First-principles data

With r2SCAN, we obtain for the (10$\bar{1}$3) hexagonal ZrTiN$_{2}$ surface (P6$_{3}$/mmc, #194) a γ$_{surf}$ of 2.2 J m-2.

Calculations on the (100) orthorhombic HfSnO$_{4}$ surface (Pmmm, #47) with r2SCAN yield a γ$_{surf}$ of 1.4 J m-2.